{"formula": "reaction Mo(N(CH3)2)4(g) + 4 O2(g) → Mo(s) + 8 CO(g) + 12 H2(g) + 2 N2(g)", "xc": "ωB97M(2) with measured sublimation enthalpies", "remark": "the same calculation in ωB97M-V missed its lab check", "enthalpy of reaction at 298 K [eV]": -9.68}
{"formula": "reaction 3 Rh(C2H4)2Cp(g) + 2 Si2H6(g) → Rh3Si4(s) + 3 CpH(g) + 6 C2H4(g) + 9/2 H2(g)", "xc": "CCSD(T) with measured sublimation enthalpies and rev-vdW-DF2's formation energy of the solid", "enthalpy of reaction at 298 K [eV]": -5.74}